amorphous InGaZnO4 of low density (5.53 g/cm³), In atom (neighbours O at 2.08, 2.11, 2.17, 2.17, 2.29 and 2.59 Å; nearest metal In at 3.18 Å; 5.01 Å from the defect) at an O vacancy (charge +1; the missing O was bonded to 4 In; nearest metals In at 2.2 Å, In at 2.3 Å, In at 2.5 Å, In at 2.5 Å and Ga at 3.5 Å)
functional: LAK on r²SCAN geometries
remark: not checked against measurements; a learned potential made the glass; the isotropic part lacks core polarization; this form is never the stable one in HSE06
¹¹⁵In hyperfine tensor average (Axx + Ayy + Azz)/3: 84.0 MHz
A_min(¹¹⁵In) (hyperfine principal value of smallest magnitude): 80.0 MHz
¹¹⁵In hyperfine interaction along the principal axis of second-strongest coupling: 81.0 MHz
strongest principal hyperfine coupling to the indium-115 nucleus: 90.0 MHz